The etch step (*Ge)GeBr3 → *GeBr + GeBr2(g) (GeBr2 leaving) on Ge(111) surface with each topmost Ge atom bonded to one H atom (1.25 nm² cell) was studied in r2SCAN+rVV10, where its change in the cell's outward dipole (at the transition state, from the surface before the step) equals -0.28 e Å, its Hirshfeld charge of the reacting Br atom (at the transition state) equals -0.08 e and its change in the cell's outward dipole (after the step, with any gaseous product gone, from the surface before the step) equals 0.20 e Å. Within r2SCAN+rVV10, the etch step (*Si)3SiBr + H2O(g) → (*Si)3Si(OH) + HBr(g) (H2O replacing Br) on Si(111), with one Br on each top Si atom (1.15 nm² cell) is found to have a change in the cell's outward dipole (at the transition state, from the surface before the step) of -0.05 e Å, a Hirshfeld charge of the reacting Si atom (at the transition state) of 0.15 e, a Hirshfeld charge of the reacting Br atom (at the transition state) of -0.21 e, a Hirshfeld charge of the reacting O atom (at the transition state) of -0.17 e, a Hirshfeld charge of the reacting H atom (at the transition state) of 0.09 e and a change in the cell's outward dipole (after the step, with any gaseous product gone, from the surface before the step) of 0.02 e Å. Within r2SCAN+rVV10, the reaction O-H* + HfCl4 → O-HfCl3* + HCl (first ligand exchange) on chlorinated α-Al2O3(0001) with surface densities of 5.1 nm⁻² terminal Cl and 5.1 nm⁻² bridging OH (1.37 nm² cell) is found to have a change in the cell's outward dipole (after the step, with any gaseous product gone, from the surface before the step) of 0.09 e Å. The etch step (*O)3Si(OH) + HF(g) + H2O(g) → (*O)2SiF(OH) + *OH + H2O(g) (HF breaking the Si-O back bond, with H2O as the proton's relay) on SiO2 (amorphous, free surface OH: 1.4 nm⁻²) (at the Si that starts bonded to O at 1.62, O at 1.64, O at 1.64 and O at 1.66 Å, whose 1.66 Å bond breaks, 1.45 nm² cell) was studied in r2SCAN+rVV10 (remark: one patch of a glass that a learned potential made; one site of one small amorphous model; the surface is metastable, as it has a lower form), where its change in the cell's outward dipole (after the step, with any gaseous product gone, from the surface before the step) equals 0.27 e Å. The etch step (*Ge)2(*GeH)SiF + HF(g) + H2O(g) → (*Ge)(*GeH)SiF2 + *GeH + H2O(g) (HF breaking the Si-Ge back bond, with H2O as the proton's relay) on (100) surface of Si0.5Ge0.5 in the 2×1 reconstruction with one H at each end of every dimer (at the Si that starts bonded to F at 1.61, Ge at 2.38, Ge at 2.39 and Ge at 2.45 Å, whose 2.39 Å bond breaks, 1.22 nm² cell) was studied in r2SCAN+rVV10 (remark: one random arrangement of the alloy; the saddle covers only a later part of the step), where its change in the cell's outward dipole (at the transition state, from the surface before the step) equals 0.24 e Å, its Hirshfeld charge of the reacting Ge atom (at the transition state) equals -0.09 e, its Hirshfeld charge of the reacting Si atom (at the transition state) equals 0.28 e, its Hirshfeld charge of the reacting F atom (at the transition state) equals -0.16 e and its Hirshfeld charge of the reacting O atom (at the transition state) equals -0.09 e. The etch step (*C)2(*CH)CH + HCl(g) → (*C)2CHCl + *CH2 (HCl breaking the C-C dimer bond) on diamond(100)-(2×1), with one H on each dimer atom (1.01 nm² cell) was studied in r2SCAN+rVV10 (remark: the saddle covers only a later part of the step), where its change in the cell's outward dipole (at the transition state, from the surface before the step) equals -0.95 e Å. Within r2SCAN+rVV10, the reaction C3H8(g) → CH(CH3)2* + H* (dissociative adsorption; CH(CH3)2 goes to the Al atom and H to the N atom) at two bonded surface atoms (bare Al and bare N) on AlN(11-20) (clean surface) (1.07 nm² cell) is found to have a change in the cell's outward dipole (at the transition state, from the surface before the step) of 0.01 e Å and a change in the cell's outward dipole (with the products adsorbed, from the surface before the step) of -0.07 e Å.